First-principles data

Within DFT-r2SCAN, monoclinic KLiCdS2 (space group No. 13) (remark: doubtful) is found to have a hole effective mass (harmonic mean over directions) of 0.922 m₀.
tetragonal SrBaZnN2 (space group No. 107) was studied in GLLB-SC (remark: doubtful), where its hole effective mass (harmonic mean over directions) equals 0.827 m₀.
ScIn2Ga2N5 (space group R3m) was studied in DFT-r2SCAN, where its hole effective mass (harmonic mean over directions) equals 0.454 m₀.
Within DFT-r2SCAN, rhombohedral BaIn2PbO6 (space group No. 148) (remark: doubtful) is found to have a hole effective mass (harmonic mean over directions) of 2.138 m₀.